Simulation summary

VMo<sub>3</sub>SeTe<sub>7</sub> in P3m1, Br-for-Te substitution (site 6 of 7), 1 in 21
functional: LDA
remark: doubtful: it includes the strain energy of another functional's geometry
substitutional energy: -1.16 eV

Hf2Ti2SnS10, Te substituting for S (next to 1 Sn and 2 Ti) in a sheet, 1 in 30
functional: HSE06
substitutional energy: 0.78 eV

Zn<sub>5</sub>Hg<sub>3</sub>S<sub>4</sub>Te<sub>4</sub> in Pm, Cl-for-Te substitution (site 4 of 4), 1 in 8
functional: PBEsol+D3(BJ)
remark: doubtful: it includes the strain energy of another functional's geometry
substitutional energy: 0.11 eV

NiYP<sub>2</sub> in I-4m2, As-for-P substitution, 1 in 18
functional: r2SCAN
substitutional energy: 0.41 eV